compound, symmetry, case, functional, remark, wavenumber of the lowest-lying optical phonon at the Brillouin zone centre (negative if imaginary) [1/cm]
HfWO5, Pmma, -, DFT-PBEsol, doubtful, -219.1
CuH3K, "I4/mcm, No. 140", -1.2% [110] uniaxial strain, PET-OMat-S+D3(BJ) (machine-learned potential), -, 102.3
wurtzite BP, P63mc, +0.5% biaxial strain in the (0001) plane, SCAN, -, 229.6
CaSb2Zn2, "P-3m1, No. 164", -, PET-MAD-S 1.6 (machine-learned potential), -, 53.61
zincblende indium monophosphide, -, +2% isotropic strain within the (001) plane, DFT (LDA), -, 296.6
arsenic(III) selenide (As2Se3), -, "atomically thin sheet, +1.6% uniaxial strain along the shortest lattice vector", DFT-PBEsol, -, 22.54
Na2O, Pn-3m, -, MACE-MPA-0 (machine-learned potential), -, -99.85
2H-CuInO2, P63/mmc, +1% uniaxial strain along [0001], DFT-PBEsol, -, 38.32